| Formula | Case | Functional | Remark | 0 K thermochemical threshold energy [eV] |
|---|---|---|---|---|
| gas-phase ion-pair formation e⁻ + AlMe2(iPr-amd) → AlMe(iPr-amd)⁺ + CH3⁻ + e⁻ | iPr-amd: N,N'-diisopropylacetamidinato | B2GP-PLYP-D3(BJ)//ωB97X-D3(BJ) | not checked against measurements | 8.39 |
| gas-phase dissociative electron attachment e⁻ + CrCp(CO)(NO) → CrCp(NO)⁻ + CO | - | ωB97M-V//ωB97X-D3(BJ) | not checked against measurements; spin-contaminated | -0.19 |
| the gas-phase dissociative ionization e⁻ + SeH(NEt2) → Se(NEt2)⁺ + H + 2 e⁻ | - | CCSD(T)//ωB97X-D3(BJ) | not checked against measurements | 10.12 |
| the gas-phase ion-pair formation e⁻ + LaCl3(CO) → LaCl3⁻ + CO⁺ + e⁻ | - | B2GP-PLYP-D3(BJ)//ωB97X-D3(BJ) | not checked against measurements | 13.10 |
| the gas-phase dissociative electron attachment e⁻ + GeH3(hmds) → GeH2(hmds) + H⁻ | hmds: bis(trimethylsilyl)amido | ωB97M-V//ωB97X-D3(BJ) | not checked against measurements | 2.68 |
| gas-phase ion-pair formation e⁻ + Mo(NMe2) → Mo⁻ + NMe2⁺ (rearranged) + e⁻ | - | r2SCAN-D4//ωB97X-D3(BJ) | not checked against measurements | 7.73 |
| gas-phase ion-pair formation e⁻ + ZrCl3(dmae) → ZrCl3⁻ + dmae⁺ (rearranged) + e⁻ | dmae: 2-dimethylaminoethoxo | PBE0-D3(BJ)//ωB97X-D3(BJ) | not checked against measurements; a ground state's spin is unsure | 8.94 |